Simulation summary

| Formula | Case | Method | Bader charge of Mo (ground state) [e] | Bader charge of Mo (with the core hole, counting its charge) [e] |
|---|---|---|---|---|
| clean Mo(110) surface | surface Mo atom (bonded to 10 Mo, and to C and O of the adsorbate; 0.1 Å above the adsorbate-free surface's top heavy atom) beside intact adsorbed EtCOOH, areal coverage of 0.89 per square nanometer | r2SCAN on r2SCAN+rVV10 geometries | 0.29 | -0.16 |